Calculated properties

Calculations on the thallium tin fluoride TlSnF3 in P1, No. 1 with r²SCAN+rVV10 yield a ρ of 6.70 g/cc and an atomisation energy per atom of 3.95 eV/atom.